Relaxed structures from a DFT study of these cases:
- RuO4 adsorbed on a full inhibitor layer of butanoic acid (bound by nPrCOOH → C4H7O2* + ½ H2; 5.6 per nm²) on bare TiN(100)
- the reaction [C4H6O2]H* + RuO4 → [C4H6O2]ORuO2(OH)* at a full inhibitor layer of butanoic acid (bound by nPrCOOH → C4H7O2* + ½ H2; 5.6 per nm²) on bare TiN(100)
- RuO4 adsorbed on a full inhibitor layer of butanoic acid (bound by nPrCOOH → C4H7O2* + ½ H2; 5.6 per nm²), less one molecule per cell, on bare TiN(100)

They can include metastable forms and reference structures, such as a clean host or a free molecule. Learned potentials proposed many of the starting structures, and made any amorphous part.

A slab (C40H70N80O24RuTi80, net moment 0.6 μB), relaxed in r2SCAN+rVV10 with the first 80 atoms held:
295
Lattice="13.3585 0 0 0 13.3585 0 0 0 27.5" pbc="T T F"
N 0 0 6
N 6.679 0 6
Ti 4.676 0.668 6
Ti 11.355 0.668 6
N 2.672 1.336 6
N 9.351 1.336 6
Ti 0.668 2.004 6
Ti 7.347 2.004 6
N 5.343 2.672 6
N 12.023 2.672 6
Ti 3.34 3.34 6
Ti 10.019 3.34 6
N 1.336 4.008 6
N 8.015 4.008 6
Ti 6.011 4.676 6
Ti 12.691 4.676 6
N 4.008 5.343 6
N 10.687 5.343 6
Ti 2.004 6.011 6
Ti 8.683 6.011 6
N 0 6.679 6
N 6.679 6.679 6
Ti 4.676 7.347 6
Ti 11.355 7.347 6
N 2.672 8.015 6
N 9.351 8.015 6
Ti 0.668 8.683 6
Ti 7.347 8.683 6
N 5.343 9.351 6
N 12.023 9.351 6
Ti 3.34 10.019 6
Ti 10.019 10.019 6
N 1.336 10.687 6
N 8.015 10.687 6
Ti 6.011 11.355 6
Ti 12.691 11.355 6
N 4.008 12.023 6
N 10.687 12.023 6
Ti 2.004 12.691 6
Ti 8.683 12.691 6
Ti 0 0 8.112
Ti 6.679 0 8.112
N 4.676 0.668 8.112
N 11.355 0.668 8.112
Ti 2.672 1.336 8.112
Ti 9.351 1.336 8.112
N 0.668 2.004 8.112
N 7.347 2.004 8.112
Ti 5.343 2.672 8.112
Ti 12.023 2.672 8.112
N 3.34 3.34 8.112
N 10.019 3.34 8.112
Ti 1.336 4.008 8.112
Ti 8.015 4.008 8.112
N 6.011 4.676 8.112
N 12.691 4.676 8.112
Ti 4.008 5.343 8.112
Ti 10.687 5.343 8.112
N 2.004 6.011 8.112
N 8.683 6.011 8.112
Ti 0 6.679 8.112
Ti 6.679 6.679 8.112
N 4.676 7.347 8.112
N 11.355 7.347 8.112
Ti 2.672 8.015 8.112
Ti 9.351 8.015 8.112
N 0.668 8.683 8.112
N 7.347 8.683 8.112
Ti 5.343 9.351 8.112
Ti 12.023 9.351 8.112
N 3.34 10.019 8.112
N 10.019 10.019 8.112
Ti 1.336 10.687 8.112
Ti 8.015 10.687 8.112
N 6.011 11.355 8.112
N 12.691 11.355 8.112
Ti 4.008 12.023 8.112
Ti 10.687 12.023 8.112
N 2.004 12.691 8.112
N 8.683 12.691 8.112
Ti 4.672 0.662 10.224
Ti 11.357 0.672 10.219
N 9.349 1.335 10.247
Ti 0.672 2.01 10.232
Ti 7.339 1.996 10.216
Ti 3.34 3.344 10.219
Ti 10.017 3.341 10.215
Ti 6.007 4.671 10.24
Ti 12.698 4.687 10.219
Ti 2.006 6.017 10.232
Ti 8.68 6.004 10.228
Ti 4.683 7.334 10.23
Ti 11.348 7.35 10.225
Ti 0.671 8.686 10.22
Ti 7.35 8.681 10.229
Ti 3.342 10.019 10.208
Ti 10.016 10.02 10.235
N 1.336 10.692 10.249
Ti 6.011 11.348 10.221
Ti 12.688 11.356 10.222
Ti 1.997 12.7 10.218
Ti 8.691 12.685 10.221
N 13.356 0.006 10.257
N 2.672 1.339 10.26
N 5.341 2.668 10.253
N 12.026 2.678 10.253
N 1.337 4.012 10.255
N 8.01 4.001 10.261
N 4.008 5.342 10.271
N 10.688 5.344 10.254
N 0 6.689 10.264
N 6.682 6.673 10.264
N 2.677 8.015 10.256
N 9.348 8.015 10.263
N 5.345 9.344 10.256
N 12.021 9.353 10.256
N 8.016 10.686 10.263
N 4.004 12.022 10.253
N 10.69 12.023 10.262
N 6.68 13.35 10.253
N 3.339 3.34 12.248
N 10.016 3.337 12.242
N 3.343 10.02 12.229
N 4.681 0.628 12.286
N 11.344 0.705 12.281
N 7.319 1.977 12.275
N 12.715 4.701 12.273
N 8.697 5.971 12.288
N 1.992 6.053 12.298
N 4.695 7.315 12.295
N 11.329 7.336 12.28
N 0.699 8.703 12.294
N 7.336 8.702 12.295
N 5.981 11.335 12.288
N 12.706 11.335 12.286
N 1.989 12.724 12.281
N 8.709 12.701 12.289
Ti 0.001 0.026 12.38
Ti 2.676 1.345 12.374
Ti 9.349 1.335 12.351
N 0.672 2.015 12.368
Ti 5.343 2.664 12.362
Ti 12.023 2.684 12.364
Ti 1.332 4.012 12.374
Ti 8.012 3.979 12.385
N 6.007 4.661 12.378
Ti 4.001 5.328 12.409
Ti 10.685 5.333 12.364
Ti 0.01 6.713 12.39
Ti 6.683 6.657 12.381
Ti 2.688 8.032 12.373
Ti 9.339 8.019 12.382
Ti 5.35 9.352 12.366
Ti 12.026 9.36 12.369
N 10.015 10.023 12.362
Ti 1.332 10.693 12.359
Ti 8.025 10.694 12.387
Ti 3.99 12.015 12.376
Ti 10.697 12.031 12.388
Ti 6.672 13.336 12.365
O 9.171 1.603 14.336
O 5.081 2.434 14.345
O 1.582 4.24 14.341
O 12.119 9.039 14.35
O 1.639 10.84 14.338
O 3.067 1.452 14.423
O 11.892 3.029 14.356
O 8.165 3.603 14.403
O 10.874 5.027 14.368
O 7.058 6.755 14.389
O 13.102 7.027 14.417
O 9.059 7.772 14.375
O 3.06 8.173 14.367
O 5.082 9.14 14.392
O 7.801 10.999 14.384
O 3.658 11.816 14.361
O 11.049 12.211 14.365
O 6.764 12.99 14.374
O 13.051 13.217 14.358
O 3.585 5.226 14.451
C 11.473 4.064 14.945
C 8.131 7.122 14.948
C 12.391 7.946 14.932
C 4.145 8.495 14.946
C 2.658 11.289 14.943
C 4.163 1.811 14.95
C 8.653 2.574 14.961
C 2.459 4.927 14.954
C 7.157 11.93 14.952
C 12.079 12.662 14.955
H 2.043 2.018 15.85
H 5.346 0.685 16.13
H 1.949 6.572 16.076
H 11.269 6.733 16.166
H 4.591 6.928 16.162
H 7.303 4.898 16.333
C 2.032 5.497 16.278
C 11.748 7.707 16.267
C 4.318 7.976 16.341
H 5.902 11.055 16.32
C 4.531 1.39 16.368
C 11.72 4.188 16.42
H 9.364 6.293 16.404
C 8.365 6.738 16.382
H 10.962 8.453 16.394
C 2.688 11.202 16.431
C 6.764 11.726 16.383
C 12.157 12.529 16.442
H 9.724 0.645 16.479
C 8.667 2.511 16.465
H 12.539 4.912 16.51
H 1.028 5.12 16.457
H 12.068 10.4 16.509
H 12.938 2.452 16.625
H 5.849 3.055 16.563
H 1.797 9.246 16.594
H 10.512 11.157 16.569
O 1.673 2.407 16.664
H 3.721 11.014 16.733
H 13.197 12.632 16.749
H 8.032 0.52 16.84
H 7.734 2.927 16.84
H 9.439 3.213 16.793
H 3.339 7.946 16.817
H 6.327 8.583 16.796
H 2.493 12.216 16.79
H 6.389 12.662 16.796
H 11.646 0.038 16.875
H 10.855 4.684 16.874
H 6.36 6.223 16.935
H 0.699 10.569 16.86
C 8.918 1.125 17.037
H 11.256 2.19 17.02
C 7.353 5.779 16.973
H 8.449 7.66 16.971
H 8.085 10.123 16.952
C 11.53 11.24 16.952
O 3.613 0.631 17.097
C 12.08 2.896 17.125
C 1.714 10.23 17.066
C 5.14 2.517 17.194
H 8.751 11.721 17.179
H 3.922 5.476 17.347
H 0.164 7.038 17.29
C 5.336 8.633 17.252
C 7.837 11.134 17.287
H 5.099 9.693 17.353
H 4.357 3.226 17.454
C 2.869 5.244 17.525
C 12.671 7.692 17.482
H 13.073 8.692 17.641
H 2.809 4.185 17.761
H 6.506 1.188 18.222
Ru 2.172 1.366 18.162
O 1.046 0.106 18.422
H 8.667 4.867 18.445
C 7.718 5.41 18.403
C 9.227 1.142 18.528
C 5.781 1.968 18.459
C 11.56 11.156 18.469
C 12.403 3.13 18.593
H 11.588 6.199 18.631
H 5.409 6.925 18.612
H 2.321 7.097 18.551
C 5.33 8.012 18.646
C 1.945 10.15 18.569
H 10.19 1.611 18.731
H 13.288 3.766 18.696
C 2.338 6.017 18.724
C 11.931 7.232 18.73
C 7.403 11.15 18.746
H 2.968 9.836 18.792
H 11.123 10.22 18.825
H 12.582 11.222 18.849
H 9.265 0.128 18.931
H 6.955 4.78 18.862
H 11.053 7.855 18.919
H 6.469 10.606 18.897
H 10.998 11.979 18.919
H 6.299 2.752 19.013
H 1.316 5.707 18.957
H 7.827 6.302 19.025
H 1.792 11.13 19.028
H 5.032 1.541 19.122
H 8.471 1.691 19.091
H 12.615 2.19 19.105
H 11.579 3.622 19.12
H 1.268 9.441 19.051
H 7.237 12.174 19.089
H 4.403 8.247 19.173
H 6.158 8.385 19.251
O 2.778 2.346 19.412
H 8.162 10.702 19.39
H 2.946 5.824 19.609
H 12.572 7.284 19.612

A slab (C36H63N80O22RuTi80), relaxed in r2SCAN+rVV10 with the first 80 atoms held:
282
Lattice="13.3585 0 0 0 13.3585 0 0 0 27.5" pbc="T T F"
N 0 0 6
N 6.679 0 6
Ti 4.676 0.668 6
Ti 11.355 0.668 6
N 2.672 1.336 6
N 9.351 1.336 6
Ti 0.668 2.004 6
Ti 7.347 2.004 6
N 5.343 2.672 6
N 12.023 2.672 6
Ti 3.34 3.34 6
Ti 10.019 3.34 6
N 1.336 4.008 6
N 8.015 4.008 6
Ti 6.011 4.676 6
Ti 12.691 4.676 6
N 4.008 5.343 6
N 10.687 5.343 6
Ti 2.004 6.011 6
Ti 8.683 6.011 6
N 0 6.679 6
N 6.679 6.679 6
Ti 4.676 7.347 6
Ti 11.355 7.347 6
N 2.672 8.015 6
N 9.351 8.015 6
Ti 0.668 8.683 6
Ti 7.347 8.683 6
N 5.343 9.351 6
N 12.023 9.351 6
Ti 3.34 10.019 6
Ti 10.019 10.019 6
N 1.336 10.687 6
N 8.015 10.687 6
Ti 6.011 11.355 6
Ti 12.691 11.355 6
N 4.008 12.023 6
N 10.687 12.023 6
Ti 2.004 12.691 6
Ti 8.683 12.691 6
Ti 0 0 8.112
Ti 6.679 0 8.112
N 4.676 0.668 8.112
N 11.355 0.668 8.112
Ti 2.672 1.336 8.112
Ti 9.351 1.336 8.112
N 0.668 2.004 8.112
N 7.347 2.004 8.112
Ti 5.343 2.672 8.112
Ti 12.023 2.672 8.112
N 3.34 3.34 8.112
N 10.019 3.34 8.112
Ti 1.336 4.008 8.112
Ti 8.015 4.008 8.112
N 6.011 4.676 8.112
N 12.691 4.676 8.112
Ti 4.008 5.343 8.112
Ti 10.687 5.343 8.112
N 2.004 6.011 8.112
N 8.683 6.011 8.112
Ti 0 6.679 8.112
Ti 6.679 6.679 8.112
N 4.676 7.347 8.112
N 11.355 7.347 8.112
Ti 2.672 8.015 8.112
Ti 9.351 8.015 8.112
N 0.668 8.683 8.112
N 7.347 8.683 8.112
Ti 5.343 9.351 8.112
Ti 12.023 9.351 8.112
N 3.34 10.019 8.112
N 10.019 10.019 8.112
Ti 1.336 10.687 8.112
Ti 8.015 10.687 8.112
N 6.011 11.355 8.112
N 12.691 11.355 8.112
Ti 4.008 12.023 8.112
Ti 10.687 12.023 8.112
N 2.004 12.691 8.112
N 8.683 12.691 8.112
Ti 4.642 0.649 10.244
Ti 11.385 0.662 10.243
Ti 0.683 1.977 10.229
Ti 7.336 1.99 10.217
N 12.026 2.676 10.242
Ti 3.337 3.311 10.235
Ti 10.013 3.338 10.206
N 1.34 4.011 10.247
N 8.012 4.002 10.249
Ti 6.011 4.676 10.229
Ti 12.699 4.683 10.212
Ti 2.011 6.02 10.212
Ti 8.682 6.009 10.224
Ti 4.683 7.34 10.226
Ti 11.345 7.347 10.215
Ti 0.67 8.694 10.208
Ti 7.346 8.684 10.228
Ti 3.337 10.044 10.224
Ti 10.019 10.023 10.233
N 1.332 10.687 10.234
Ti 5.987 11.357 10.237
Ti 12.704 11.383 10.245
N 4.001 12.023 10.24
Ti 8.69 12.689 10.222
N 0.01 0.004 10.274
N 2.67 1.33 10.276
N 9.358 1.332 10.256
N 5.342 2.662 10.251
N 4.007 5.332 10.267
N 10.689 5.343 10.252
N -0.001 6.689 10.252
N 6.682 6.677 10.262
N 2.678 8.019 10.252
N 9.346 8.018 10.256
N 5.339 9.347 10.263
N 12.021 9.359 10.259
N 8.008 10.69 10.262
N 10.693 12.025 10.256
Ti 2.002 12.693 10.264
N 6.671 13.351 10.268
N 0.64 2.088 12.228
N 10.027 3.341 12.229
N 3.343 10.014 12.238
N 4.66 0.659 12.315
N 11.387 0.695 12.337
N 7.344 1.979 12.266
Ti 12.003 2.679 12.339
N 3.338 3.297 12.284
Ti 1.32 4.046 12.347
N 6.018 4.673 12.345
N 12.718 4.708 12.269
N 1.996 6.044 12.281
N 8.699 5.978 12.287
N 4.691 7.311 12.304
N 11.328 7.335 12.277
N 0.684 8.687 12.266
N 7.331 8.702 12.292
N 10.009 10.014 12.347
N 5.961 11.34 12.295
N 12.683 11.357 12.29
N 2.01 12.658 12.251
N 8.701 12.707 12.289
Ti 9.332 1.341 12.361
Ti 5.374 2.674 12.358
Ti 8.028 4.001 12.357
Ti 4.014 5.341 12.378
Ti 10.702 5.339 12.363
Ti 0.004 6.71 12.363
Ti 6.687 6.667 12.384
Ti 2.688 7.999 12.362
Ti 9.338 8.012 12.374
Ti 5.326 9.346 12.385
Ti 11.985 9.341 12.362
Ti 8.031 10.682 12.366
Ti 10.699 12.048 12.368
Ti 6.685 13.334 12.378
Ti 1.303 10.617 12.511
Ti 2.694 1.387 12.742
Ti 3.988 12.015 12.681
Ti 0.098 0.062 12.772
O 1.365 0.851 14.082
O 11.943 3.014 14.327
O 1.607 4.187 14.349
O 1.381 10.692 14.289
O 7.779 10.942 14.346
O 9.172 1.674 14.352
O 5.53 2.567 14.362
O 8.232 3.712 14.362
O 10.965 5.03 14.403
O 3.652 5.114 14.385
O 7.075 6.783 14.402
O 13.177 7.037 14.364
O 9.078 7.796 14.368
O 2.972 8.147 14.351
O 12.111 9.014 14.363
O 4.959 9.186 14.408
O 10.751 12.005 14.401
O 3.616 12.164 14.407
O 6.781 12.949 14.403
O 3.524 1.663 14.687
O 12.739 12.968 14.693
C 8.694 2.687 14.94
C 11.621 4.079 14.927
C 2.646 4.6 14.949
C 12.567 7.988 14.943
C 7.149 11.86 14.942
Ru 1.706 12.491 14.853
C 8.149 7.159 14.952
C 3.95 8.662 14.971
C 4.674 1.975 15.084
C 11.729 12.326 15.125
H 0.121 2.588 16.348
C 12.094 4.221 16.349
H 12.876 4.991 16.304
H 9.304 6.154 16.343
H 6.61 9.494 16.295
H 6.055 1.105 16.372
C 8.693 2.68 16.444
C 2.659 4.425 16.441
C 8.41 6.791 16.386
C 12.349 7.855 16.422
H 2.265 10.096 16.428
H 10.355 10.331 16.366
C 6.781 11.618 16.379
H 5.703 11.8 16.449
C 5.104 1.637 16.489
H 6.984 5.212 16.486
H 11.665 7.009 16.549
C 3.859 8.671 16.473
O 1.535 12.524 16.538
H 8.377 0.587 16.614
H 2.53 3.35 16.619
C 11.753 11.93 16.57
H 10.048 1.043 16.732
H 4.78 4.511 16.728
H 0.848 6.816 16.67
H 8.207 10.053 16.707
H 3.824 10.819 16.685
H 12.664 11.329 16.7
H 7.707 3.022 16.769
H 9.393 3.459 16.77
H 1.745 4.887 16.83
H 3.232 7.829 16.771
H 11.841 8.747 16.787
H 3.91 13.246 16.775
H 11.881 2.153 16.88
H 8.721 7.698 16.916
H 4.852 8.549 16.909
C 7.148 10.235 16.892
H 9.643 11.826 16.913
C 9.043 1.334 17.05
H 5.355 2.577 16.994
C 12.64 2.937 16.956
H 11.289 4.655 16.952
H 3.982 6.029 16.954
C 3.204 9.965 16.967
C 10.519 11.183 17.034
H 7.248 12.397 16.992
C 7.282 6.068 17.097
H 0.903 8.499 17.13
C 3.883 4.963 17.156
H 6.403 6.718 17.153
C 0.286 7.599 17.186
H 11.941 12.83 17.165
C 4.129 0.814 17.307
H 3.167 1.33 17.382
C 13.058 3.114 18.408
C 6.833 10.089 18.372
H 0.479 3.873 18.511
H 8.597 4.998 18.451
C 7.701 5.623 18.491
C 2.938 9.962 18.464
C 10.644 10.728 18.481
C 8.936 1.332 18.566
C 0.034 7.215 18.635
H 11.536 10.112 18.624
H 5.784 10.314 18.574
H 5.61 13.311 18.643
C 4.671 0.511 18.697
C 3.804 4.713 18.654
H 12.796 6.301 18.7
H 7.032 9.075 18.729
H 2.262 9.151 18.745
H 0.09 2.182 18.82
H 9.779 10.14 18.794
H 2.474 10.904 18.761
H 7.928 1.607 18.89
H 3.758 3.642 18.875
H 9.161 0.346 18.979
H 9.633 2.046 19.013
H 12.215 3.428 19.031
H 6.919 5.041 18.983
H 3.853 9.833 19.046
H 7.433 10.778 18.973
H 2.906 5.17 19.08
H 7.931 6.48 19.131
H 4.665 5.129 19.179
H 0.969 7.042 19.173
H 12.849 8.002 19.165
H 10.733 11.582 19.158
H 4.871 1.429 19.258
H 3.963 13.272 19.274

A slab (C36H63N80O22RuTi80), relaxed in r2SCAN+rVV10 with the first 80 atoms held:
282
Lattice="13.3585 0 0 0 13.3585 0 0 0 27.5" pbc="T T F"
N 0 0 6
N 6.679 0 6
Ti 4.676 0.668 6
Ti 11.355 0.668 6
N 2.672 1.336 6
N 9.351 1.336 6
Ti 0.668 2.004 6
Ti 7.347 2.004 6
N 5.343 2.672 6
N 12.023 2.672 6
Ti 3.34 3.34 6
Ti 10.019 3.34 6
N 1.336 4.008 6
N 8.015 4.008 6
Ti 6.011 4.676 6
Ti 12.691 4.676 6
N 4.008 5.343 6
N 10.687 5.343 6
Ti 2.004 6.011 6
Ti 8.683 6.011 6
N 0 6.679 6
N 6.679 6.679 6
Ti 4.676 7.347 6
Ti 11.355 7.347 6
N 2.672 8.015 6
N 9.351 8.015 6
Ti 0.668 8.683 6
Ti 7.347 8.683 6
N 5.343 9.351 6
N 12.023 9.351 6
Ti 3.34 10.019 6
Ti 10.019 10.019 6
N 1.336 10.687 6
N 8.015 10.687 6
Ti 6.011 11.355 6
Ti 12.691 11.355 6
N 4.008 12.023 6
N 10.687 12.023 6
Ti 2.004 12.691 6
Ti 8.683 12.691 6
Ti 0 0 8.112
Ti 6.679 0 8.112
N 4.676 0.668 8.112
N 11.355 0.668 8.112
Ti 2.672 1.336 8.112
Ti 9.351 1.336 8.112
N 0.668 2.004 8.112
N 7.347 2.004 8.112
Ti 5.343 2.672 8.112
Ti 12.023 2.672 8.112
N 3.34 3.34 8.112
N 10.019 3.34 8.112
Ti 1.336 4.008 8.112
Ti 8.015 4.008 8.112
N 6.011 4.676 8.112
N 12.691 4.676 8.112
Ti 4.008 5.343 8.112
Ti 10.687 5.343 8.112
N 2.004 6.011 8.112
N 8.683 6.011 8.112
Ti 0 6.679 8.112
Ti 6.679 6.679 8.112
N 4.676 7.347 8.112
N 11.355 7.347 8.112
Ti 2.672 8.015 8.112
Ti 9.351 8.015 8.112
N 0.668 8.683 8.112
N 7.347 8.683 8.112
Ti 5.343 9.351 8.112
Ti 12.023 9.351 8.112
N 3.34 10.019 8.112
N 10.019 10.019 8.112
Ti 1.336 10.687 8.112
Ti 8.015 10.687 8.112
N 6.011 11.355 8.112
N 12.691 11.355 8.112
Ti 4.008 12.023 8.112
Ti 10.687 12.023 8.112
N 2.004 12.691 8.112
N 8.683 12.691 8.112
Ti 4.642 0.656 10.244
Ti 11.382 0.663 10.235
Ti 0.687 1.976 10.229
Ti 7.335 1.991 10.22
N 12.031 2.674 10.247
Ti 3.333 3.31 10.24
Ti 10.016 3.337 10.21
Ti 6.009 4.675 10.232
Ti 12.702 4.68 10.221
Ti 2.007 6.019 10.22
Ti 8.683 6.007 10.225
Ti 4.683 7.343 10.227
Ti 11.351 7.346 10.221
Ti 0.671 8.701 10.22
Ti 7.347 8.681 10.226
Ti 3.329 10.043 10.227
Ti 10.021 10.022 10.231
N 1.332 10.689 10.239
Ti 5.992 11.355 10.232
Ti 12.711 11.381 10.242
N 4.006 12.022 10.239
N 10.693 12.025 10.25
Ti 2.002 12.697 10.248
Ti 8.686 12.692 10.219
N 0.005 0.004 10.267
N 2.67 1.332 10.26
N 9.357 1.333 10.256
N 5.34 2.663 10.252
N 1.34 4.006 10.254
N 8.012 4.001 10.25
N 4.006 5.333 10.265
N 10.692 5.342 10.256
N 0.001 6.691 10.261
N 6.682 6.675 10.262
N 2.676 8.02 10.253
N 9.349 8.016 10.256
N 5.338 9.348 10.264
N 12.023 9.361 10.26
N 8.01 10.688 10.257
N 6.67 13.352 10.27
N 10.029 3.339 12.236
N 3.338 10.018 12.249
N 2.022 12.655 12.178
N 4.654 0.667 12.309
N 11.381 0.689 12.328
N 0.659 2.039 12.276
N 7.338 1.977 12.272
Ti 12.011 2.673 12.341
N 3.334 3.295 12.28
N 6.015 4.671 12.347
N 12.722 4.704 12.274
N 1.993 6.043 12.287
N 8.701 5.976 12.288
N 4.691 7.313 12.302
N 11.333 7.338 12.282
N 0.689 8.705 12.283
N 7.332 8.699 12.293
N 10.009 10.012 12.335
N 5.971 11.337 12.285
N 12.685 11.377 12.295
N 8.696 12.706 12.285
Ti 9.334 1.346 12.361
Ti 5.345 2.666 12.359
Ti 1.342 4.035 12.356
Ti 8.019 3.997 12.358
Ti 4.019 5.345 12.372
Ti 10.701 5.33 12.367
Ti 0.002 6.706 12.378
Ti 6.692 6.669 12.384
Ti 2.674 8.014 12.358
Ti 9.344 8.011 12.373
Ti 5.329 9.34 12.38
Ti 12.001 9.35 12.36
Ti 8.028 10.677 12.358
Ti 10.687 12.047 12.356
Ti 6.696 13.335 12.383
Ti 1.325 10.674 12.58
Ti 3.999 12.021 12.621
Ti 0.054 0.042 12.77
Ti 2.648 1.327 12.782
O 1.409 0.587 14.12
O 11.955 3.004 14.329
O 7.782 10.921 14.337
O 1.344 10.993 14.324
O 9.175 1.677 14.357
O 5.477 2.54 14.378
O 8.219 3.709 14.364
O 1.621 4.208 14.367
O 10.972 5.017 14.413
O 3.666 5.136 14.363
O 7.081 6.784 14.406
O 13.154 7.047 14.388
O 9.088 7.791 14.37
O 2.959 8.161 14.354
O 12.105 9.033 14.364
O 4.963 9.172 14.41
O 10.696 11.984 14.38
O 3.7 12.194 14.364
O 6.791 12.931 14.41
O 12.639 13.048 14.65
O 3.428 1.727 14.706
C 8.7 2.693 14.943
C 11.636 4.068 14.931
C 2.645 4.679 14.949
C 12.509 7.987 14.947
C 7.148 11.833 14.938
C 8.158 7.153 14.953
C 3.951 8.655 14.969
C 4.6 1.984 15.097
C 11.663 12.375 15.085
Ru 2.014 12.529 15.293
H 5.223 0.439 16.261
H 0.116 2.544 16.341
C 12.127 4.21 16.348
H 12.928 4.959 16.29
H 9.283 6.09 16.324
H 6.679 9.429 16.277
C 8.739 2.712 16.446
C 8.425 6.774 16.384
C 12.185 7.827 16.404
H 2.224 10.019 16.424
H 10.319 10.405 16.362
C 6.757 11.559 16.365
H 5.666 11.665 16.396
C 5.014 1.498 16.46
C 2.619 4.711 16.451
H 6.915 5.274 16.514
H 11.677 6.864 16.499
C 3.861 8.649 16.471
C 11.719 11.995 16.538
H 4.327 5.99 16.565
H 12.627 11.385 16.639
H 8.218 0.669 16.723
H 9.935 0.954 16.681
H 5.971 1.955 16.721
H 9.52 3.427 16.733
H 1.816 5.408 16.722
H 11.484 8.608 16.698
H 8.247 10.055 16.699
H 3.775 10.788 16.702
H 7.802 3.154 16.797
H 2.28 3.729 16.795
H 0.849 7.241 16.824
H 3.262 7.786 16.766
H 11.875 2.15 16.903
H 8.793 7.663 16.907
H 4.857 8.557 16.909
C 7.181 10.192 16.878
O 1.814 12.701 16.94
C 12.653 2.918 16.958
H 4.671 4.345 16.98
H 11.338 4.663 16.959
C 3.167 9.918 16.969
C 10.505 11.242 17.04
H 9.622 11.884 16.967
H 7.147 12.362 17
C 8.995 1.353 17.071
C 3.924 5.134 17.104
C 7.275 6.112 17.117
H 11.925 12.9 17.121
H 3.001 1.411 17.213
H 6.436 6.811 17.19
C 0.069 7.847 17.294
H 0.458 8.869 17.333
C 4.004 1.596 17.599
H 4.013 2.607 18.013
H 4.222 12.929 18.32
C 13.099 3.106 18.401
C 6.865 10.027 18.356
H 0.522 3.866 18.48
H 8.554 4.977 18.453
C 7.691 5.646 18.506
C 2.898 9.899 18.464
C 10.689 10.757 18.47
C 9.025 1.407 18.59
C 3.733 5.469 18.576
H 11.592 10.147 18.562
H 5.805 10.193 18.555
C 4.317 0.591 18.699
H 2.998 6.27 18.697
H 12.79 6.299 18.667
C 13.128 7.338 18.696
H 2.269 9.048 18.737
H 7.119 9.025 18.713
H 0.139 2.176 18.812
H 9.842 10.154 18.804
H 2.386 10.814 18.768
H 9.83 2.056 18.946
H 9.184 0.415 19.019
H 8.085 1.797 18.991
H 12.269 3.426 19.038
H 6.887 5.106 19.009
H 4.664 5.804 19.037
H 3.821 9.817 19.043
H 7.423 10.747 18.961
H 5.335 0.718 19.079
H 3.369 4.607 19.143
H 7.974 6.491 19.14
H 12.34 7.928 19.17
H 10.797 11.596 19.164
H 0.65 7.383 19.34
H 3.629 0.694 19.54
